Calculated properties

We ran r2SCAN meta-GGA on N_As at the interface of Al(001) with As-terminated GaAs(001) (1.56×10¹⁴ atoms/cm²) (remark: an idealized interface; this method failed its lab check on Si and Ge) and found that its energy difference ΔE (As site in the bulk-like region of GaAs minus main interfacial site) is 0.76 eV, its energy for As-site substitution in the seventh GaAs atomic plane with respect to the main interfacial site is 0.75 eV, its relative energy ΔE at the substitutional As site in the third atomic layer of GaAs (main interface site taken as zero) is 0.68 eV and its E(As site, 1st atomic layer of GaAs) − E(main interface site) is 0.00 eV. We ran r²SCAN+rVV10 on the HfO$_{2}$(110) (polar orthorhombic hafnia structure)–Ni(111) interface (remark: this method failed a lab check: a work of adhesion's change between two substrates) and found that its work of separation (WoS) is 1.89 J/m^2, its work of adhesion (capped at twice the metal surface energy) is 1.89 J/m^2 and its Young–Dupré contact angle is 104 degrees. When the Si/Sc$_{0.7}$Al$_{0.3}$O$_{1.5}$ interface is calculated with dielectric-dependent PBE0 (remark: a learned potential made the glass; this method failed its lab check), the calculated electronic band gap of the insulating layer is 6.298 eV. We ran r²SCAN+rVV10 on the AgInTe$_{2}$(110)/cubic ZnS(110) interface and found that its work of interfacial separation is 0.28 J/m^2, its shortest distance across the interface is 2.62 angstrom and its potential step due to the interface dipole is -0.25 eV. When Rb$_{2}$PbCl$_{6}$(111) on Li$_{2}$CeN$_{2}$(0001) is calculated with r²SCAN+rVV10 with HSE06 band edges, the hole barrier from the film into the substrate is -1.47 eV and the electron barrier from the substrate into the film is -1.87 eV. We ran r²SCAN+rVV10 with HSE06 band edges on the Al$_{2}$O$_{3}$(0001) (corundum structure)–Au(111) interface and found that its barrier height Φ$_{Bn}$ is 5.96 eV. In experiments on Au on Al2O3 (amorphous), the Schottky barrier for electrons is 4.1 eV (ALD film on (100) Si, not crystallized, internal photoemission). When the NiSi$_{2}$(110)/SiS$_{2}$(010) interface is calculated with r²SCAN+rVV10, the shortest distance across the interface is 2.95 angstrom and the potential step due to the interface dipole is 0.31 eV. When Fe in place of Ga or In at the interface of In0.25Ga0.75As on GaAs(001) (1.56×10¹⁴ per cm²) is calculated with r2SCAN meta-GGA, the energy difference ΔE (Ga site in the bulk-like region of GaAs minus main interfacial site) is 0.12 eV, the energy for Ga-site substitution in the seventh GaAs atomic plane with respect to the main interfacial site is 0.12 eV, the relative energy ΔE at the substitutional Ga site in the third atomic layer of GaAs (main interface site taken as zero) is 0.12 eV, the E(Ga site, 1st atomic layer of GaAs) − E(main interface site) is 0.08 eV, the ΔE (substituting for In in In$_{0.25}$Ga$_{0.75}$As atomic layer 2, relative to the main interface site) is 0.15 eV and the ΔE (substituting for Ga in In$_{0.25}$Ga$_{0.75}$As atomic layer 2, relative to the main interface site) is 0.00 eV.